Computed values

Within rev-vdW-DF2, a neutral interstitial H atom (H_i) in 2H graphite (C) (36-atom supercell) (remark: doubtful: the moment doesn't fit the electron count, so bands are partly filled on this k-mesh) is found to have a net spin magnetisation per cell of 0.750 Bohr magnetons and a largest atomic spin magnetic moment of 0.071 Bohr magnetons.
Nb incorporated on the Ti sublattice (Nb_Ti) in NaLaTi2O6 (sodium lanthanum titanium oxide) in I-42m, No. 121 (12.5% Nb doping) was studied in r²SCAN+rVV10 (remark: doubtful: the moment doesn't fit the electron count, so bands are partly filled on this k-mesh), where its net spin magnetisation per cell equals 0.549 Bohr magnetons and its largest atomic spin magnetic moment equals 0.075 Bohr magnetons.
A neutral Li-on-P antisite in Li4BaP2 in I41/amd (28-atom cell) was studied in PBE (remark: doubtful), where its net spin magnetisation per cell equals 0.443 Bohr magnetons and its largest atomic spin magnetic moment equals 0.084 Bohr magnetons.
Within PBE, Ga incorporated on the Ge sublattice (Ga_Ge) in pyrochlore Y2Ge2O7 (substitution level 1/8) is found to have a net spin magnetisation per cell of 0.999 Bohr magnetons and a largest atomic spin magnetic moment of 0.059 Bohr magnetons.
Al incorporated on the Si sublattice (Al_Si) in willemite-II Si3N4 (4.17% Al doping) was studied in LDA, where its net spin magnetisation per cell equals 1 Bohr magnetons and its largest atomic spin magnetic moment equals 0.082 Bohr magnetons.
Ni incorporated on the Cu sublattice (Ni_Cu) in CuCrS2 (copper chromium sulfide) in R3m, No. 160 (substitution level 1/7) was studied in PBEsol, where its net spin magnetisation per cell equals 20 Bohr magnetons and its largest atomic spin magnetic moment equals 2.796 Bohr magnetons.
Within PBE, Sb incorporated on the Se sublattice (Sb_Se) (site 2 of 2) in KRb3Se2Br6Cl6 in R3m, No. 160 (substitution level 1/4) (remark: doubtful: the moment doesn't fit the electron count, so bands are partly filled on this k-mesh) is found to have a net spin magnetisation per cell of 0.556 Bohr magnetons and a largest atomic spin magnetic moment of 0.101 Bohr magnetons.
Within RPBE, N substituting for O (site 2 of 2) in LaCrO3 in Pnma (8.33% N) (remark: not the ground state) is found to have a net spin magnetisation per cell of 11 Bohr magnetons and a largest atomic spin magnetic moment of 2.564 Bohr magnetons.
Within r²SCAN+D3(BJ), As incorporated on the S sublattice (As_S) in beta-Zr2N2S (12.5% As doping) (remark: doubtful) is found to have a net spin magnetisation per cell of 0.353 Bohr magnetons and a largest atomic spin magnetic moment of 0.118 Bohr magnetons.
Within HSE06, Sb incorporated on the Mo sublattice (Sb_Mo) in ordered W0.5Mo0.5S2 in P-6m2, No. 187 (+2% (0001) epitaxial strain, dopant fraction 1/4) (remark: doubtful) is found to have a net spin magnetisation per cell of 0.500 Bohr magnetons and a largest atomic spin magnetic moment of 0.110 Bohr magnetons.
Within PBE, a neutral Zn vacancy in MgZnO2 in R-3m (28-atom cell) is found to have a net spin magnetisation per cell of 1.939 Bohr magnetons and a largest atomic spin magnetic moment of 0.151 Bohr magnetons.
Within PBE, Ge incorporated on the Al sublattice (Ge_Al) in alpha-CaAlF5 in C2/c, No. 15 (substitution level 1/4) is found to have a net spin magnetisation per cell of 1 Bohr magnetons and a largest atomic spin magnetic moment of 0.218 Bohr magnetons.
Within PBE, the neutral Al self-interstitial (Al_i) in ordered Ga0.5Al0.5N in P3m1, No. 156 (+1.6% biaxial strain in the (0001) plane, 32-atom supercell) (remark: doubtful) is found to have a net spin magnetisation per cell of 0.145 Bohr magnetons and a largest atomic spin magnetic moment of 0.013 Bohr magnetons.
Within PBEsol, a neutral Al monovacancy (V_Al) in In2AlNP2 in P3m1, No. 156 (24-atom supercell) (remark: doubtful) is found to have a net spin magnetisation per cell of 0.012 Bohr magnetons and a largest atomic spin magnetic moment of 0.001 Bohr magnetons.
Within PBEsol, a neutral N monovacancy (V_N) (site 1 of 3) in Ga4Al2N3P3 in P3m1, No. 156 (36-atom supercell) (remark: doubtful: the moment doesn't fit the electron count, so bands are partly filled on this k-mesh) is found to have a net spin magnetisation per cell of 0.657 Bohr magnetons and a largest atomic spin magnetic moment of 0.049 Bohr magnetons.
A neutral Fe vacancy in CrFeO3 in R32 (40-atom cell) was studied in PBE, where its net spin magnetisation per cell equals 2.083 Bohr magnetons and its largest atomic spin magnetic moment equals 3.732 Bohr magnetons.
A neutral W monovacancy (V_W) (site 3 of 3) in ordered W0.75Mo0.25O3 in P4, No. 75 (32-atom supercell) was studied in PBEsol0 (remark: doubtful), where its net spin magnetisation per cell equals 2 Bohr magnetons.
N incorporated on the O sublattice (N_O) (site 2 of 5) in TaVO5 (tantalum vanadium oxide) in P21/m, No. 11 (10% N doping) was studied in PBEsol (remark: doubtful: the moment doesn't fit the electron count, so bands are partly filled on this k-mesh), where its net spin magnetisation per cell equals 0.673 Bohr magnetons and its largest atomic spin magnetic moment equals 0.304 Bohr magnetons.
Vanadium incorporated on the Ti sublattice in cubic perovskite SrTiO3 (12.5% V doping) was studied in PBEsol (remark: doubtful), where its net spin magnetisation per cell equals 0.333 Bohr magnetons and its largest atomic spin magnetic moment equals 0.266 Bohr magnetons.
Within vdW-DF-C09, a neutral Cu-on-Al antisite in Cu2ScAlO4 in P2/m (32-atom cell) is found to have a net spin magnetisation per cell of 1.924 Bohr magnetons and a largest atomic spin magnetic moment of 0.648 Bohr magnetons.
Within r²SCAN+rVV10, a neutral Al monovacancy (V_Al) in α-AlF3 in R-3c, No. 167 (32-atom supercell) is found to have a net spin magnetisation per cell of 3 Bohr magnetons and a largest atomic spin magnetic moment of 0.415 Bohr magnetons.
Within r2SCAN, a neutral Ba vacancy in Ba2CaMoO6 in I4/m (30-atom cell) is found to have a net spin magnetisation per cell of 2 Bohr magnetons and a largest atomic spin magnetic moment of 0.622 Bohr magnetons.
Within PBEsol, a neutral Sc monovacancy (V_Sc) (site 1 of 3) in Sc5InN6 (scandium indium nitride) in P-3m1, No. 164 (36-atom supercell) (remark: doubtful: the moment doesn't fit the electron count, so bands are partly filled on this k-mesh) is found to have a net spin magnetisation per cell of 0.876 Bohr magnetons and a largest atomic spin magnetic moment of 0.079 Bohr magnetons.
Sn incorporated on the As sublattice (Sn_As) (site 3 of 5) in Al6PAs5 in Cm, No. 8 (substitution level 1/10) was studied in PBE+D3(BJ) (remark: doubtful: the moment doesn't fit the electron count, so bands are partly filled on this k-mesh), where its net spin magnetisation per cell equals 0.544 Bohr magnetons and its largest atomic spin magnetic moment equals 0.235 Bohr magnetons.